DFT results

amorphous Si3N4 with 4.3 NH2 and 4.3 NH per nm², reaction [C2H3O2]* + Mo(PhEt)2 → [C2H3O2]Mo(PhEt)* + PhEt (Mo(PhEt)2 = bis(ethylbenzene)molybdenum) at a full inhibitor layer of acetic acid (bound by AcOH + NH2* → C2H3O2* + NH3; 4.3 per nm²), 1.16 nm² cell, gas at 10 Pa by transition-state theory on optB88-vdW//r2SCAN+rVV10 (remark: not checked against measurements; from a constrained structure, not a true saddle; its edge-sharing tetrahedra may be unusually reactive; one patch of a glass that a learned potential made; the slab has a lower form; the top may be a constrained point on the way into the layer; with estimated vibrations) => log10 of the reverse rate constant in s⁻¹ at 250 °C 5.6, lg of the reactive collision probability at the surface at 250 °C -19.1
a-HfO2 with a surface OH coverage of 6.7 per nm², reaction O-H* + WF6 → O-WF5* + HF, 1.19 nm² slab cell, gas phase at 10 Pa by transition-state theory on rev-vdW-DF2//r2SCAN+rVV10 (remark: this method missed its lab check on sticking probabilities; a higher saddle may lie on the way; a lower path may exist; one patch of a glass that a learned potential made) => log10 of the reverse rate constant in s⁻¹ at 250 °C 7.3, lg of the reactive collision probability at the surface at 250 °C 0.0
clean Mo(110), reaction Mo(CO)6 → Mo(CO)5* + CO* at a full inhibitor layer of (dimethylamino)trimethylsilane (bound by SiMe3(NMe2) → SiC5H14N* + ½ H2; 2.0 per nm²), 1.54 nm² slab cell, gas phase at 10 Pa by transition-state theory on rev-vdW-DF2//r2SCAN+rVV10 (remark: not checked against measurements; from a constrained structure, not a true saddle; the inhibitors move aside, over an unknown barrier; the rate leaves out the wait in a deeper state, so may be far too fast; the top may be a constrained point on the way into the layer; with estimated vibrations) => log10 of the reverse rate constant in s⁻¹ at 250 °C -26.1, lg of the reactive collision probability at the surface at 250 °C -11.4
clean W(110), reaction MoOCl4 → MoOCl3* + Cl* at a full inhibitor layer of acetic acid (bound by AcOH → C2H3O2* + ½ H2; 7.4 per nm²), less one molecule per cell,, 1.48 nm² slab cell, gas phase at 10 Pa by transition-state theory on rev-vdW-DF2//r2SCAN+rVV10 (remark: not checked against measurements; a product has no bond to the surface, and might desorb; each molecule is taken to wait as the bound ion; the inhibitors move aside, over an unknown barrier; the top may be a constrained point on the way into the layer; with estimated vibrations) => log10 of the reverse rate constant in s⁻¹ at 400 °C 5.7
TiN(100) (clean surface), reaction [CHO2]* + MoO2Cl2 → Cl* + [CHO2]MoO2Cl* at a full inhibitor layer of HCOOH (bound by HCOOH → CHO2* + ½ H2; 5.6 per nm²), 1.78 nm² slab cell, gas phase at 10 Pa by transition-state theory on r2SCAN+rVV10 (remark: not checked against measurements; from a constrained structure, not a true saddle; in the adsorbed product the ligand only bridges to the surface; the constraint may raise the top; with estimated vibrations) => log10 of the reverse rate constant in s⁻¹ at 400 °C 8.6
clean Ru(0001), reaction TiCl4 → TiCl4* (between the inhibitors) at a full inhibitor layer of butanethiol (bound by BuSH → C4H9S* + ½ H2; 5.7 per nm²), less one molecule per cell,, 1.57 nm² slab cell, gas phase at 10 Pa by transition-state theory on rev-vdW-DF2//r2SCAN+rVV10 (remark: not checked against measurements; each molecule is taken to wait as the bound ion; from a constrained structure, not a true saddle; the inhibitors move aside, over an unknown barrier; the top may be a constrained point on the way into the layer; with estimated vibrations) => log10 of the reverse rate constant in s⁻¹ at 250 °C -4.4, lg of the reactive collision probability at the surface at 250 °C -5.5
a-SiO2 with a surface OH coverage of 4.1 per nm², reaction O-H* + HfCp2Cl2 → O-Hf(C5H5)2Cl* + HCl (HfCp2Cl2 = dichlorobis(cyclopentadienyl)hafnium), 1.45 nm² slab cell, gas phase at 10 Pa by transition-state theory on rev-vdW-DF2//r2SCAN+rVV10 (remark: this method missed its lab check on sticking probabilities; a lower path may exist; one patch of a glass that a learned potential made; the slab has a lower form) => log10 of the reverse rate constant in s⁻¹ at 250 °C 10.1, lg of the reactive collision probability at the surface at 250 °C -4.5
a-Ta2O5 with a surface OH coverage of 4.7 per nm², reaction O-H* + Mo(PhEt)2 → O-Mo(PhEt)(PhEt·H)* (Mo(PhEt)2 = bis(ethylbenzene)molybdenum), 1.27 nm² slab cell, gas phase at 10 Pa by transition-state theory on HSE06-D3(BJ)//r2SCAN+rVV10 (remark: r2SCAN+rVV10 missed its lab check on sticking probabilities; a lower path may exist; crowded by its periodic images; one patch of a glass that a learned potential made; the path runs on past a lower product; the slab has a lower form) => log10 of the reverse rate constant in s⁻¹ at 250 °C 7.4
bare Cu(111), reaction Hf(NMe2)4 → C8H23HfN4* + H* (by C-H scission; Hf(NMe2)4 = tetrakis(dimethylamido)hafnium) at a full inhibitor layer of 1,3-dimethylimidazol-2-ylidene (bound by IMe → C5H7N2* + ½ H2; 3.4 per nm²), 1.48 nm² cell, gas at 10 Pa by transition-state theory on optB88-vdW//r2SCAN+rVV10 (remark: not checked against measurements; a product has no bond to the surface, and might desorb; its electronic state is in doubt; the inhibitors move aside, over an unknown barrier; with estimated vibrations) => log10 of the reverse rate constant in s⁻¹ at 250 °C 6.0
clean C54-TiSi2(001), reaction Mo(CO)6 → Mo(CO)5* + CO* (with further changes of bonds), 1.57 nm² slab cell, gas phase at 10 Pa by transition-state theory on rev-vdW-DF2//r2SCAN+rVV10 (remark: this method missed its lab check on sticking probabilities; other bonds change too; the slab has a lower form) => log10 of the reverse rate constant in s⁻¹ at 250 °C 7.3
amorphous Al2O3 with 7.2 F per nm², reaction MoO2Cl2 → MoO2Cl* + Cl* at a full inhibitor layer of aniline (bound by aniline → aniline*; 0.9 per nm²), 1.11 nm² cell, gas at 10 Pa by transition-state theory on rev-vdW-DF2//r2SCAN+rVV10 (remark: not checked against measurements; from a constrained structure, not a true saddle; in the adsorbed product the ligand only bridges to the surface; one patch of a glass that a learned potential made; the constraint may raise the top; the slab has a lower form; with estimated vibrations) => log10 of the reverse rate constant in s⁻¹ at 400 °C 11.2
clean Pt(111), reaction Hf(NMe2)4 → C8H23HfN4* + H* (by C-H scission; Hf(NMe2)4 = tetrakis(dimethylamido)hafnium) at a full inhibitor layer of ethanol (bound by EtOH → C2H5O* + ½ H2; 4.2 per nm²), 1.67 nm² slab cell, gas phase at 10 Pa by transition-state theory on optB88-vdW//r2SCAN+rVV10 (remark: not checked against measurements; from a constrained structure, not a true saddle; the reference layer relaxed to a lower form; with estimated vibrations) => log10 of the reverse rate constant in s⁻¹ at 250 °C 8.8, lg of the reactive collision probability at the surface at 250 °C -1.7